First-principles data

r2SCAN+rVV10 predicts that Zr(NMe2)4 adsorbed on Si(111), with one Cl on each top Si atom (coverage 0.87 per nm², intact) (remark: the gap nearly closes, so it's sensitive to the cell and method) has a surface distortion energy of 0.01 eV, an adsorbate deformation energy of 0.08 eV, an interaction energy between the deformed adsorbate and the deformed surface of -0.69 eV and an Ec^nl contribution to E_ads of -0.52 eV. r2SCAN+rVV10 gives Hf(MeCp)2Me(OMe) adsorbed on bare β-Mo2N(001) (not dissociated, surface concentration 0.69E14 cm-2) (remark: partly dissociated, with a bond stretched by over 18%; the surface is metastable, as it has a lower form) a surface distortion energy of 1.02 eV, an adsorbate deformation energy of 6.40 eV and an interaction energy between the deformed adsorbate and the deformed surface of -10.44 eV. r2SCAN+rVV10 gives dicobalt hexacarbonyl tert-butylacetylene adsorbed on bare β-Si3N4(0001) (not dissociated, surface concentration 0.67E14 cm-2) (remark: partly dissociated, with a bond stretched by over 18%; the surface is metastable, as it has a lower form; at best metastable, as a reacted form is lower in r2SCAN+rVV10; a bond of the surface opens) a surface distortion energy of 8.73 eV, an adsorbate deformation energy of 12.17 eV, an interaction energy between the deformed adsorbate and the deformed surface of -28.38 eV and an Ec^nl contribution to E_ads of -1.16 eV. r2SCAN+rVV10 predicts that SiMe4 adsorbed on bare Pd(111) (not dissociated, surface concentration 0.95E14 cm-2) has a surface distortion energy of 0.00 eV, an adsorbate deformation energy of 0.03 eV, an interaction energy between the deformed adsorbate and the deformed surface of -0.77 eV and an Ec^nl contribution to E_ads of -0.44 eV. r2SCAN+rVV10 gives HNMe2 adsorbed on hydroxylated α-Al2O3(1-102), with 4.1 terminal OH and 4.1 bridging OH per nm² (not dissociated, surface concentration 0.82E14 cm-2) a surface distortion energy of 0.65 eV, an adsorbate deformation energy of 0.12 eV, an interaction energy between the deformed adsorbate and the deformed surface of -2.41 eV and an Ec^nl contribution to E_ads of -0.35 eV. r2SCAN+rVV10 predicts that SiMe3(NHSiMe3) adsorbed on fluorinated bixbyite In2O3(111), with 3.4 bridging F per nm² (not dissociated, surface concentration 0.56E14 cm-2) has a surface distortion energy of 0.35 eV, an adsorbate deformation energy of 0.50 eV, an interaction energy between the deformed adsorbate and the deformed surface of -2.02 eV and an Ec^nl contribution to E_ads of -0.71 eV. r2SCAN+rVV10 predicts that adsorbed N atom on the bare (110) surface of niobium (adsorbate loading of 0.81 per nm²) has a surface distortion energy of 0.59 eV, an interaction energy between the deformed adsorbate and the deformed surface of -8.32 eV, an Ec^nl contribution to E_ads of -0.13 eV, a ZPE change on adsorption of 0.09 eV and a maximum harmonic frequency of the adsorbate of 660 cm-1. r2SCAN+rVV10 gives ZrCp(NMe2)3 adsorbed on bare In0.5Ga0.5As(110) (not dissociated, surface concentration 0.51E14 cm-2) (remark: the alloy is an ordered stand-in) a surface distortion energy of 0.43 eV, an adsorbate deformation energy of 1.16 eV, an interaction energy between the deformed adsorbate and the deformed surface of -3.17 eV and an Ec^nl contribution to E_ads of -0.76 eV. r2SCAN+rVV10 gives O3 on hexagonal La2O3(0001) after fluorination, bearing 15.0 F per square nanometre (not dissociated, surface concentration 0.83E14 cm-2) (remark: one of several forms of this termination; the surface is metastable, as it has a lower form; a bond of the surface opens) a surface distortion energy of 2.11 eV, an adsorbate deformation energy of 0.62 eV, an interaction energy between the deformed adsorbate and the deformed surface of -3.45 eV, an Ec^nl contribution to E_ads of -0.19 eV, a ZPE change on adsorption of 0.03 eV and a maximum harmonic frequency of the adsorbate of 1193 cm-1. r2SCAN+rVV10 predicts that HNMe2 adsorbed on bare zinc-blende ZnS(110) (coverage 0.82 per nm², intact) has a surface distortion energy of 0.30 eV, an adsorbate deformation energy of 0.03 eV, an interaction energy between the deformed adsorbate and the deformed surface of -1.81 eV and an Ec^nl contribution to E_ads of -0.26 eV. r2SCAN+rVV10 gives SiHMe3 adsorbed on amorphous HfO2 with 6.7 F per nm² (not dissociated, surface concentration 0.84E14 cm-2) (remark: one small patch, and a learned potential made the glass; the surface is metastable, as it has a lower form) a surface distortion energy of 0.08 eV, an adsorbate deformation energy of 0.05 eV, an interaction energy between the deformed adsorbate and the deformed surface of -1.00 eV and an Ec^nl contribution to E_ads of -0.38 eV. r2SCAN+rVV10 gives EtOH adsorbed on fluorinated wurtzite ZnO(0001), with 5.6 bridging F per nm² (not dissociated, surface concentration 0.92E14 cm-2) (remark: the slab has an unscreened polarization field; a bond of the surface opens) a surface distortion energy of 0.79 eV, an adsorbate deformation energy of 0.12 eV, an interaction energy between the deformed adsorbate and the deformed surface of -2.32 eV and an Ec^nl contribution to E_ads of -0.25 eV. r2SCAN+rVV10 predicts that GaMe3 adsorbed on α-quartz SiO2(10-10) with 7.6 vicinal silanols per nm² (not dissociated, surface concentration 0.76E14 cm-2) has a surface distortion energy of 0.24 eV, an adsorbate deformation energy of 0.11 eV, an interaction energy between the deformed adsorbate and the deformed surface of -1.12 eV and an Ec^nl contribution to E_ads of -0.31 eV. r2SCAN+rVV10 predicts that HfCp(NMe2)3 adsorbed on hydroxylated β-Ga2O3(010), with 5.8 terminal OH and 5.8 bridging OH per nm² (coverage 0.73 per nm², intact) (remark: at best metastable, as a reacted form is lower in r2SCAN+rVV10) has a surface distortion energy of 0.14 eV, an adsorbate deformation energy of 0.12 eV, an interaction energy between the deformed adsorbate and the deformed surface of -1.52 eV and an Ec^nl contribution to E_ads of -0.70 eV. r2SCAN+rVV10 predicts that W(NtBu)2(NMe2)2 adsorbed on fluorinated bixbyite Y2O3(111), with 3.1 bridging F per nm² (not dissociated, surface concentration 0.52E14 cm-2) has a surface distortion energy of 0.68 eV, an adsorbate deformation energy of 1.91 eV, an interaction energy between the deformed adsorbate and the deformed surface of -4.88 eV and an Ec^nl contribution to E_ads of -1.12 eV. r2SCAN+rVV10 predicts that adsorbed N atom on the bare (111) surface of gold (adsorbate loading of 0.86 per nm²) (remark: the real surface's reconstruction is left out) has a surface distortion energy of 0.23 eV, an interaction energy between the deformed adsorbate and the deformed surface of -2.59 eV, an Ec^nl contribution to E_ads of -0.15 eV, a ZPE change on adsorption of 0.08 eV and a maximum harmonic frequency of the adsorbate of 438 cm-1. r2SCAN+rVV10 gives SiH2Cl2 on GaN(10-10) with every top Ga capped by one OH and every top N capped by one H (not dissociated, surface concentration 1.01E14 cm-2) (remark: at best metastable, as a reacted form is lower in r2SCAN+rVV10) a surface distortion energy of 1.02 eV, an adsorbate deformation energy of 2.58 eV, an interaction energy between the deformed adsorbate and the deformed surface of -4.45 eV, an Ec^nl contribution to E_ads of -0.39 eV, a ZPE change on adsorption of 0.04 eV and a maximum harmonic frequency of the adsorbate of 2311 cm-1. r2SCAN+rVV10 gives acetylacetone (enol) adsorbed on bare monoclinic ZrO2(001) (not dissociated, surface concentration 0.93E14 cm-2) (remark: the surface is metastable, as it has a lower form; at best metastable, as a reacted form is lower in r2SCAN+rVV10; a bond of the surface opens) a surface distortion energy of 3.10 eV, an adsorbate deformation energy of 4.31 eV, an interaction energy between the deformed adsorbate and the deformed surface of -10.27 eV and an Ec^nl contribution to E_ads of -0.55 eV. r2SCAN+rVV10 predicts that TaCl5(ads) on clean Ni(111) (not dissociated, surface concentration 1.20E14 cm-2) has a surface distortion energy of 0.26 eV, an adsorbate deformation energy of 2.30 eV, an interaction energy between the deformed adsorbate and the deformed surface of -5.61 eV, an Ec^nl contribution to E_ads of -0.90 eV, a ZPE change on adsorption of 0.00 eV and a maximum harmonic frequency of the adsorbate of 340 cm-1. r2SCAN+rVV10 gives acetic acid adsorbed on a free monolayer of MoSe2 (coverage 0.66 per nm², intact) a surface distortion energy of 0.00 eV, an adsorbate deformation energy of 0.00 eV, an interaction energy between the deformed adsorbate and the deformed surface of -0.31 eV and an Ec^nl contribution to E_ads of -0.21 eV. r2SCAN+rVV10 predicts that acetylacetone (enol) adsorbed on bare tetragonal SrTiO3(001), SrO-ended (not dissociated, surface concentration 0.83E14 cm-2) (remark: the real surface's reconstruction is left out; at best metastable, as a reacted form is lower in r2SCAN+rVV10; a bond of the surface opens) has a surface distortion energy of 1.14 eV, an adsorbate deformation energy of 2.48 eV, an interaction energy between the deformed adsorbate and the deformed surface of -5.52 eV and an Ec^nl contribution to E_ads of -0.42 eV. r2SCAN+rVV10 predicts that C₆H₅NH₂ on a clean InAs(110) slab (not dissociated, surface concentration 0.64E14 cm-2) has a surface distortion energy of 0.16 eV, an adsorbate deformation energy of 0.04 eV, an interaction energy between the deformed adsorbate and the deformed surface of -1.43 eV and an Ec^nl contribution to E_ads of -0.39 eV. r2SCAN+rVV10 gives CO2 adsorbed on bare Al(111) (coverage 0.91 per nm², intact) (remark: at best metastable, as a reacted form is lower in r2SCAN+rVV10) a surface distortion energy of 0.35 eV, an adsorbate deformation energy of 3.96 eV, an interaction energy between the deformed adsorbate and the deformed surface of -4.90 eV, an Ec^nl contribution to E_ads of -0.16 eV, a ZPE change on adsorption of -0.01 eV and a maximum harmonic frequency of the adsorbate of 1306 cm-1. r2SCAN+rVV10 gives dicobalt hexacarbonyl tert-butylacetylene adsorbed on chlorinated rutile TiO2(110), with 2.6 terminal Cl and 2.6 bridging Cl per nm² (not dissociated, surface concentration 0.44E14 cm-2) a surface distortion energy of 0.20 eV, an adsorbate deformation energy of 0.14 eV, an interaction energy between the deformed adsorbate and the deformed surface of -1.75 eV and an Ec^nl contribution to E_ads of -0.85 eV. r2SCAN+rVV10 gives CH4 adsorbed on bare Ge(111), with adatoms and rest atoms (2×2) (coverage 0.60 per nm², intact) a surface distortion energy of 0.00 eV, an adsorbate deformation energy of 0.00 eV, an interaction energy between the deformed adsorbate and the deformed surface of -0.18 eV, an Ec^nl contribution to E_ads of -0.11 eV, a ZPE change on adsorption of 0.02 eV and a maximum harmonic frequency of the adsorbate of 3140 cm-1. r2SCAN+rVV10 gives SiMe4 adsorbed on a free monolayer of WS2 (coverage 0.72 per nm², intact) a surface distortion energy of 0.00 eV, an adsorbate deformation energy of 0.00 eV, an interaction energy between the deformed adsorbate and the deformed surface of -0.34 eV and an Ec^nl contribution to E_ads of -0.28 eV. r2SCAN+rVV10 predicts that WCl5(ads) on clean Cu(100) (not dissociated, surface concentration 0.99E14 cm-2) has a surface distortion energy of 0.06 eV, an adsorbate deformation energy of 2.08 eV, an interaction energy between the deformed adsorbate and the deformed surface of -5.57 eV, an Ec^nl contribution to E_ads of -0.79 eV, a ZPE change on adsorption of 0.00 eV and a maximum harmonic frequency of the adsorbate of 354 cm-1.